Cd2HgCl6 in C2/m by PET-OMat-S+D3(BJ) (machine-learned potential) -> Hill shear modulus 8.28 GPa, polycrystalline Young's modulus (Hill) 21.89 GPa
Sn2S3Te in Ima2 by DFT-PBEsol -> electronic density of states near the Fermi level (within about 0.4 eV) 0.209 states/eV per atom
TaNbN in P4/nmm by MACE-MPA-0 (machine-learned potential) -> mean atomic volume 13.2 Å3/atom
scheelite-type ZrSiO4(001) surface, 8.0 Å film by DFT (LDA) -> ionization potential 7.71 eV
RhCo in R-3m by DFT-PBE -> electronic density of states near the Fermi level (within about 0.4 eV) 1.399 states/eV per atom, spin polarization around the Fermi energy -30.69 %, highest spin moment of any atom 1.940 μB
CsCl-type RuSi in Pm-3m, (110) surface, 6.1 Å film by DFT-PBE -> electronic density of states near the Fermi level (within about 0.2 eV) 0.521 states/eV per atom
GeBi2Sb2Te7 in P-3m1, neutral tellurium antisite on the antimony site, 36-atom cell by DFT (LDA) (remark: doubtful) -> net spin magnetisation per cell 0.443 μB, highest spin moment of any atom 0.099 μB
Hf3ZrS8 in C2/m by SevenNet-l3i5+D3(BJ) (machine-learned potential) -> mean atomic volume 21.8 Å3/atom
Al2InGa9N12 in Cm, neutral aluminum antisite on the gallium site (site 4 of 6), 24-atom cell by DFT-PBE -> calculated largest energy gap near the Fermi level 2.201 eV, calculated E_LUMO − E_HOMO 2.201 eV
WNbO4 in Cmmm, substitutional nitrogen impurity at the oxygen site (next to 1 Nb and 2 W), 25% N by DFT-r2SCAN -> electronic density of states near the Fermi level (within about 0.4 eV) 0.510 states/eV per atom
InGaAl2N4(11-20) surface in P3m1, 6.5 Å film by PET-MAD-S 1.6 (machine-learned potential) -> specific surface energy 1.74 J m⁻²
Hf5NbC6 in P-3m1 by DFT-PBEsol -> electronic density of states near the Fermi level (within about 0.4 eV) 0.210 states/eV per atom